First-principles data

Q: What does r²SCAN give for Zr6P2N [C2/m, No. 12]?
A: The elongation of the equilibrium shape is 1.04, the flatness of the equilibrium shape is 1.07, the share of the equilibrium shape on its main form of face is 36.4 %, the mean surface energy of the equilibrium shape is 1.83 J/m², the formation energy of a 5 nm particle is -0.993 eV per atom and the sphericity of the equilibrium shape is 0.93.

Task: estimate the r²SCAN result for MgSeO4 [Cmcm, No. 63].
Answer: elongation of the equilibrium shape 1.004, flatness of the equilibrium shape 1.32, share of the equilibrium shape on its main form of face 43 %, mean surface energy of the equilibrium shape 0.61 J/m², formation energy of a 5 nm particle -1.512 eV per atom and sphericity of the equilibrium shape 0.92

Task: estimate the r²SCAN result for ZrGe [Pnma, No. 62].
Answer: elongation of the equilibrium shape 1.13, flatness of the equilibrium shape 1.007, share of the equilibrium shape on its main form of face 45 %, mean surface energy of the equilibrium shape 1.37 J/m², formation energy of a 5 nm particle -0.660 eV per atom and sphericity of the equilibrium shape 0.90

Task: estimate the r2SCAN+rVV10 result for CuGe2As3 [Cc, No. 9].
Answer: elongation of the equilibrium shape 1.03, flatness of the equilibrium shape 1.02, mean surface energy of the equilibrium shape 0.874 J/m², formation energy of a 5 nm particle 0.092 eV per atom and sphericity of the equilibrium shape 0.96

Task: estimate the r²SCAN result for Pd5Se [C2/m, No. 12] (remark: with most of the surface rearranged).
Answer: elongation of the equilibrium shape 1.09, flatness of the equilibrium shape 1.018, share of the equilibrium shape on its main form of face 40 %, mean surface energy of the equilibrium shape 0.95 J/m², formation energy of a 5 nm particle 0.021 eV per atom and sphericity of the equilibrium shape 0.93

Task: estimate the r²SCAN result for CrNi6In [P4/mmm, No. 123].
Answer: elongation of the equilibrium shape 1, flatness of the equilibrium shape 1.16, mean surface energy of the equilibrium shape 1.92 J/m², formation energy of a 5 nm particle 0.173 eV per atom, sphericity of the equilibrium shape 0.93 and share of the equilibrium shape on {001} 15.1 %

Q: What does r²SCAN give for Pb3(PO4)2 [C2/c, No. 15]?
A: The elongation of the equilibrium shape is 1, the flatness of the equilibrium shape is 1.46, the share of the equilibrium shape on its main form of face is 35 %, the mean surface energy of the equilibrium shape is 0.36 J/m², the formation energy of a 5 nm particle is -2.021 eV per atom and the sphericity of the equilibrium shape is 0.892.

Task: estimate the r²SCAN result for SrZnO2 [Pnma, No. 62].
Answer: elongation of the equilibrium shape 1.01, flatness of the equilibrium shape 1.01, share of the equilibrium shape on its main form of face 38 %, mean surface energy of the equilibrium shape 0.933 J/m², formation energy of a 5 nm particle -2.217 eV per atom and sphericity of the equilibrium shape 0.91

Task: estimate the r²SCAN result for Zr2Zn2In [Cmmm, No. 65].
Answer: elongation of the equilibrium shape 1.09, flatness of the equilibrium shape 1.027, share of the equilibrium shape on its main form of face 38 %, mean surface energy of the equilibrium shape 1.61 J/m², formation energy of a 5 nm particle -0.172 eV per atom and sphericity of the equilibrium shape 0.94

Task: estimate the r2SCAN+rVV10 result for Sc4O5 [I4/m].
Answer: elongation of the equilibrium shape 1, flatness of the equilibrium shape 1.02, share of the equilibrium shape on its main form of face 43 %, mean surface energy of the equilibrium shape 1.406 J/m², formation energy of a 5 nm particle -3.410 eV per atom and sphericity of the equilibrium shape 0.90

Task: estimate the r2SCAN+U result for Ba2CuScO4 [P4/mmm, No. 123].
Answer: elongation of the equilibrium shape 1.19, flatness of the equilibrium shape 1, share of the equilibrium shape on its main form of face 46 %, mean surface energy of the equilibrium shape 0.94 J/m², formation energy of a 5 nm particle -2.745 eV per atom and sphericity of the equilibrium shape 0.95

Q: What does r2SCAN+rVV10 give for Cs2Pd3S4 [Fmmm, No. 69]?
A: The elongation of the equilibrium shape is 1.08, the flatness of the equilibrium shape is 4.65, the share of the equilibrium shape on its main form of face is 69 %, the mean surface energy of the equilibrium shape is 0.40 J/m², the formation energy of a 5 nm particle is -0.776 eV per atom and the sphericity of the equilibrium shape is 0.64.

Task: estimate the r²SCAN result for ScZr2N3 [Immm, No. 71].
Answer: elongation of the equilibrium shape 1.02, flatness of the equilibrium shape 1.003, mean surface energy of the equilibrium shape 1.57 J/m², formation energy of a 5 nm particle -1.880 eV per atom and sphericity of the equilibrium shape 0.81

Task: estimate the optB86b-vdW result for LiCuAl2Te4 [I-4].
Answer: elongation of the equilibrium shape 1.205, flatness of the equilibrium shape 1, share of the equilibrium shape on its main form of face 45 %, mean surface energy of the equilibrium shape 0.50 J/m², formation energy of a 5 nm particle -0.385 eV per atom and sphericity of the equilibrium shape 0.92

Q: What does r2SCAN+rVV10 give for La10Pb3Sb3 [P-62m, No. 189]?
A: The elongation of the equilibrium shape is 1, the flatness of the equilibrium shape is 1.15, the share of the equilibrium shape on its main form of face is 35 %, the mean surface energy of the equilibrium shape is 0.95 J/m², the formation energy of a 5 nm particle is -0.711 eV per atom and the sphericity of the equilibrium shape is 0.96.

Q: What does r²SCAN give for sanmartinite (ZnWO4)?
A: The elongation of the equilibrium shape is 1.07, the flatness of the equilibrium shape is 1.721, the share of the equilibrium shape on its main form of face is 28 %, the mean surface energy of the equilibrium shape is 0.69 J/m², the formation energy of a 5 nm particle is -2.077 eV per atom and the sphericity of the equilibrium shape is 0.89.

Q: What does r²SCAN give for Y2TiN3 [Immm]?
A: The elongation of the equilibrium shape is 1.01, the flatness of the equilibrium shape is 1.016, the mean surface energy of the equilibrium shape is 1.04 J/m², the formation energy of a 5 nm particle is -1.676 eV per atom and the sphericity of the equilibrium shape is 0.82.

Task: estimate the r2SCAN+rVV10 result for Ba2In2Sb3 [C2/m].
Answer: elongation of the equilibrium shape 1.02, flatness of the equilibrium shape 1.129, share of the equilibrium shape on its main form of face 14 %, mean surface energy of the equilibrium shape 0.50 J/m², formation energy of a 5 nm particle -0.665 eV per atom and sphericity of the equilibrium shape 0.94

Q: What does r²SCAN give for Sc3Se2S2 [C2/m, No. 12]?
A: The elongation of the equilibrium shape is 1.02, the flatness of the equilibrium shape is 1.191, the share of the equilibrium shape on its main form of face is 61 %, the mean surface energy of the equilibrium shape is 0.51 J/m², the formation energy of a 5 nm particle is -1.997 eV per atom and the sphericity of the equilibrium shape is 0.83.

Task: estimate the r²SCAN result for Hf3MoZn2 [Cmmm].
Answer: elongation of the equilibrium shape 1.03, flatness of the equilibrium shape 1.1, mean surface energy of the equilibrium shape 2.034 J/m², formation energy of a 5 nm particle 0.069 eV per atom and sphericity of the equilibrium shape 0.95

Task: estimate the r2SCAN+rVV10 result for Nb5Sb4 [I4/m].
Answer: elongation of the equilibrium shape 1.75, flatness of the equilibrium shape 1, share of the equilibrium shape on its main form of face 63 %, mean surface energy of the equilibrium shape 1.214 J/m², formation energy of a 5 nm particle -0.157 eV per atom and sphericity of the equilibrium shape 0.86

Task: estimate the r2SCAN+rVV10 result for Li4Ce3Ge4 [Immm, No. 71].
Answer: elongation of the equilibrium shape 1.1, flatness of the equilibrium shape 1.01, share of the equilibrium shape on its main form of face 28 %, mean surface energy of the equilibrium shape 1.204 J/m², formation energy of a 5 nm particle -0.509 eV per atom and sphericity of the equilibrium shape 0.95

Q: What does r2SCAN+rVV10 give for CsSbTeO6 [Imma, No. 74]?
A: The elongation of the equilibrium shape is 1.04, the flatness of the equilibrium shape is 1.02, the share of the equilibrium shape on its main form of face is 39 %, the mean surface energy of the equilibrium shape is 1.19 J/m² and the formation energy of a 5 nm particle is -1.459 eV per atom.

Task: estimate the r2SCAN+rVV10 result for Cu2ZnSnTe2Se2 [C2, No. 5].
Answer: elongation of the equilibrium shape 1.04, flatness of the equilibrium shape 1.114, mean surface energy of the equilibrium shape 0.52 J/m², formation energy of a 5 nm particle -0.239 eV per atom and sphericity of the equilibrium shape 0.94